Simulation summary

At the r2SCAN level, the (11-1) surface of Si2B11P (Cm) (remark: may be polar) shows a surface energy of 2.61 J/m2.

At the r2SCAN level, Na5PI2(10-17) surface (No. 166) (remark: may be polar) shows a surface energy of 0.27 J/m2.

According to r2SCAN, the (101) surface of NbV2Ga (P42/mmc) has a surface energy of 2.27 J/m2.

According to r2SCAN, Tb2CdGe2(211) surface (No. 127) has a surface energy of 1.14 J/m2.

According to r2SCAN, CoPd3S(02-21) surface (No. 167) has a surface energy of 1.07 J/m2.

At the r2SCAN level, YCo4Si(010) surface (No. 65) shows a surface energy of 1.60 J/m2.

At the r²SCAN+rVV10 level, the (121) surface of Ba3SiO (Pnma) (remark: perhaps lowered by a distortion) shows a surface energy of 0.60 J/m2.

According to r2SCAN, the (001) surface of Fe2ZnAl3 (I4122) has a surface energy of 1.90 J/m2.

According to r2SCAN, V2O5(010) surface (No. 44) has a surface energy of 0.33 J/m2.

According to r2SCAN, HfMnSi(0001) surface (No. 189) has a surface energy of 2.26 J/m2.

According to r2SCAN, the (001) surface of YCrCoSi2 (P4/nmm) has a surface energy of 1.81 J/m2.

According to r2SCAN, Pt3Ge2(100) surface (No. 62) has a surface energy of 0.97 J/m2.

At the r2SCAN level, Ti4BN2(023) surface (No. 63) shows a surface energy of 2.40 J/m2.

At the r2SCAN level, NiAl2GeO6(11-26) surface (No. 146) shows a surface energy of 1.93 J/m2.

According to r²SCAN+rVV10, YPtAuZn(311) surface (No. 216) has a surface energy of 1.24 J/m2.

According to r²SCAN+rVV10, the (001) surface of BiSbSe3 (P21/m) has a surface energy of 0.12 J/m2.

At the PBEsol level, the (11-20) surface of Fe2Pd3CuAl6 (P-3m1) shows a surface energy of 1.68 J/m2.

At the r2SCAN level, Mo3Mn(214) surface (No. 123) shows a surface energy of 2.77 J/m2.

At the r2SCAN level, WRuSi(012) surface (No. 62) shows a surface energy of 2.50 J/m2.

At the r2SCAN level, MgOs2O6(01-15) surface (No. 146) shows a surface energy of 1.29 J/m2.

According to r²SCAN+U, the (0001) surface of Fe3Sc2GaO9 (P-3c1) (remark: may be polar) has a surface energy of 1.43 J/m2.

According to r2SCAN, SrO2(20-21) surface (No. 194) (remark: perhaps lowered by a distortion) has a surface energy of 0.34 J/m2.

At the PBEsol level, Fe4Co3Ni(110) surface (No. 229) shows a surface energy of 2.49 J/m2.

At the r2SCAN level, SrI2(211) surface (No. 61) shows a surface energy of 0.17 J/m2.

At the r2SCAN level, V2NiCuSi2(110) surface (No. 31) shows a surface energy of 2.32 J/m2.

At the r2SCAN level, the (001) surface of Cu2Fe3CrO8 (P2221) (remark: may be polar) shows a surface energy of 1.24 J/m2.

At the r2SCAN level, NbV5Au2(211) surface (No. 115) shows a surface energy of 2.34 J/m2.

According to r2SCAN, a (110) slab of KTcO(AsO4) (No. 15) has a surface energy of 0.39 J/m2.

At the r2SCAN level, the (011) surface of CoNiB (Ima2) shows a surface energy of 2.61 J/m2.

At the r2SCAN level, W5Si3-type Cr5Si3(100) surface shows a surface energy of 1.85 J/m2.

According to r²SCAN+rVV10, the (013) surface of K5NaHg3PbSn2 (Ama2) has a surface energy of 0.42 J/m2.

At the r2SCAN level, CoFe3N4(110) surface (No. 215) shows a surface energy of 1.56 J/m2.